Simulation summary

DFT (PBEsol) predicts that Zr<sub>2</sub>Ga<sub>3</sub>Al<sub>3</sub> [#119] (under biaxial strain of -1.6% in the (001) plane) has a (001) out-of-plane strain of 0.780 %. DFT (PBE) predicts that Ag<sub>6</sub>InSn [#123] (under biaxial strain of -1.5% in the (001) plane) has a (001) out-of-plane strain of 2.419 %. DFT (PBEsol) gives LiInO2 [I41/amd] (+1.2% biaxial strain in the (001) plane) a (001) out-of-plane strain of -1.757 %. DFT (r2SCAN) gives AuTlSe2 [I-4m2] (-1% biaxial strain in the (001) plane) a (001) out-of-plane strain of 1.264 %. DFT (PBEsol) predicts that Ba<sub>2</sub>FeNbO<sub>6</sub> (barium iron niobate) [#123] (under biaxial strain of +1% in the (001) plane) has a (001) out-of-plane strain of -1.038 %. DFT (PBE) gives NdFeSi [#129] (under biaxial strain of -3% in the (001) plane) a (001) out-of-plane strain of 3.411 %. DFT (PBEsol) gives Sn<sub>2</sub>NbTiO<sub>6</sub> [#107] (under biaxial strain of +1.5% in the (001) plane) a (001) out-of-plane strain of -2.182 %. DFT (PBEsol) gives BiVO4 [P4/nbm] (-2% biaxial strain in the (001) plane) a (001) out-of-plane strain of 1.993 %.